rhombohedral NbVRu$_{3}$Si$_{2}$ [R3m]
functional: HSE06
calculated band gap: 0.7 eV

orthorhombic C$_{5}$BCl$_{2}$MnO$_{5}$ [Fdd2], at 1 gigapascals
functional: HSE06+D3
calculated band gap: 5.1 eV

InF3 [R-3c]
functional: PBE0@PBE
calculated band gap: 7.2 eV
measured: band gap = 8.2 eV

orthorhombic InAlS$_{2}$Se [Cmc2$_{1}$], biaxial ε$_{∥}$ = +3%, (010) plane
functional: DD-r2SCANH
calculated band gap: 2.6 eV